| crystal | space group | experimental value | method | result |
|---|---|---|---|---|
| cubic NiFe3Si | P2_13, no. 198 | - | DFT (r2SCAN) | volume per atom 11.6 Å³/atom |
| rhombohedral SrNaBr3 | R-3, no. 148 | - | DFT (r2SCAN) | mass per unit volume 3.41 g cm⁻³; energy relative to competing phases 27 meV/atom; energy of cohesion 3.52 eV per atom |
| monoclinic C7H7N2SBr | C2/c, no. 15 | - | G0W0 with the Bethe-Salpeter equation (from r2SCAN) | G0W0-BSE energy of the first direct exciton 4.32 eV; calculated Eb of the optical-gap exciton 1.47 eV; binding energy of the lowest-lying singlet exciton with one-shot GW energies 1.47 eV |
| cubic BaSnO3 | Pm-3m | density = 7.24 g/cm³ | DFT (r2SCAN) | mass per unit volume 7.16 g cm⁻³; energy of cohesion 5.23 eV per atom |